With r2SCAN meta-GGA, we obtain for the S$_{\mathrm{N}}$-Va$_{\mathrm{B}}$ associate in zincblende BN (in its lowest form at each charge) (remark: not checked against measurements) a lowest principal value of the elastic dipole (positive if it expands the crystal) (charge -2, Fermi level at the valence band top) of 11.3 eV, a middle principal value of the elastic dipole (positive if it expands the crystal) (charge -2, Fermi level at the valence band top) of 27.8 eV and a highest principal value of the elastic dipole (positive if it expands the crystal) (charge -2, Fermi level at the valence band top) of 27.8 eV. With r2SCAN meta-GGA, we obtain for an interstitial carbon atom paired with a substitutional phosphorus atom on the molybdenum site in Mo in Im-3m, #229 (108-site supercell, 2.76 Å apart, sharing no host neighbours, C beside 5 Mo) (remark: not checked against measurements; the interaction reaches far, so further shells and periodic images may matter) a binding energy (positive if they attract) of -0.514 eV.